{"compound": "monoclinic SiO2", "space_group": "P21", "system": "Al(Si) (site 2 of 2), 1-in-12 replacement", "method": "PBEsol", "unit-cell edge length a [Å]": 5.087, "unit-cell parameter b [Å]": 8.492, "lattice parameter c [Å]": 5.134, "mean dopant-site bond length (CN = 4) [Å]": 1.737, "change in cell volume per atom [%]": 4.158}
{"compound": "(110)-oriented zinc-blende AlAs surface", "space_group": "F-43m", "system": "4.0-Å-thick slab", "method": "vdW-DF", "surface energy σ [J m-2]": 0.64}